First-principles data

formula  symmetry  system  theory  remark  result
indium aluminum phosphide (In5AlP6)  #115  under 3 GPa  SCAN  -  harmonic mean of the directional hole effective masses 0.225 m_0
lanthanum scandium oxide (LaScO3)  #10  -  GGA-PBE  -  harmonic mean of the directional hole effective masses 1.545 m_0
sodium ytterbium sulfide (NaYbS2)  #166  same cell size and shape as NaYbSe2  GGA-PBE  doubtful  harmonic mean of the directional hole effective masses 0.548 m_0
Si3P4  #159  -  RPBE+D3  -  harmonic mean of the directional hole effective masses 1.641 m_0
CaZnPI  #160  -  GGA-PBE  doubtful  harmonic mean of the directional hole effective masses 0.285 m_0
monoclinic ZrO2  -  -3% (001) biaxial strain  BLYP  doubtful  harmonic mean of the directional hole effective masses 1.566 m_0
GeSi2N4  #11  -  GGA-PBE  -  harmonic mean of the directional hole effective masses 1.152 m_0
SnGeSi2O8  #47  +3% equibiaxial strain in (001), other strain components zero  GGA-PBEsol  -  harmonic mean of the directional hole effective masses 1.491 m_0; energy relative to the unstrained structure 33.88 meV per atom; ⟨σ∥⟩ (tension positive) 18.43 GPa
GaInBN3  #156  -  GGA-PBE  -  harmonic mean of the directional hole effective masses 0.400 m_0
Mo4S3Se4Te  #8  uniaxial strain ε = -0.8% along [010]  PBE+D3(BJ)  -  harmonic mean of the directional hole effective masses 1.031 m_0; energy relative to the unstrained structure 0.778 meV per atom; uniaxial stress (+ tensile, − compressive) -1.511 GPa
ordered W0.5Mo0.5Te2  #187  -  r2SCAN+rVV10  doubtful  harmonic mean of the directional hole effective masses 0.535 m_0
PbZnSSe  P3m1  +1.5% uniaxial strain along [1-100], other dimensions held  PBE+D3(BJ)  doubtful: the gap is so narrow that the bands may be inverted  harmonic mean of the directional hole effective masses 0.292 m_0
cubic perovskite SnHfO3  -  under 3 GPa  DFT-LDA  -  harmonic mean of the directional hole effective masses 0.371 m_0
ordered CdS0.6Se0.4  #160  -  GGA-PBEsol  -  harmonic mean of the directional hole effective masses 0.247 m_0
sodium bismuth sulfide (NaBiS2)  #166  -0.8% (0001) biaxial strain  GGA-PBEsol  doubtful  harmonic mean of the directional hole effective masses 1.197 m_0
Ge2SiN4  #6  [001], [010] shear strain component = +3.6%  GGA-PBEsol  doubtful  harmonic mean of the directional hole effective masses 5.894 m_0
barium strontium hafnium oxide (BaSrHf2O6)  #123  -0.8% (001) biaxial strain  GGA-PBE  doubtful  harmonic mean of the directional hole effective masses 1.278 m_0
ordered ZnSe0.5Te0.5  #6  -1.5% (001) biaxial strain  GGA-PBE  -  harmonic mean of the directional hole effective masses 0.229 m_0
cesium sodium bromide (Cs2NaBr3)  #164  -  GGA-PBEsol  doubtful  harmonic mean of the directional hole effective masses 1.299 m_0
niobium vanadium oxide (NbVO5)  #8  -  rev-vdW-DF2  -  harmonic mean of the directional hole effective masses 2.133 m_0
scandium lead tin oxide (Sc2PbSnO6)  #148  -  LAK  -  harmonic mean of the directional hole effective masses 5.715 m_0
ordered Ge0.4Si0.6  #12  -2% (001) biaxial strain  r²SCAN  -  harmonic mean of the directional hole effective masses 0.178 m_0; energy relative to the unstrained structure 10.58 meV per atom; ⟨σ∥⟩ (tension positive) -3.943 GPa
indium gallium aluminum phosphide (In3GaAlP5)  #8  -  GGA-PBE  -  harmonic mean of the directional hole effective masses 0.184 m_0
PbSnBr6  R3  -  PBE+D3  -  harmonic mean of the directional hole effective masses 1.560 m_0; Hill shear modulus 5.75 GPa; E_Hill 15.11 GPa; stiffness matrix element C11 22.24 GPa; stiffness matrix element C12 12.32 GPa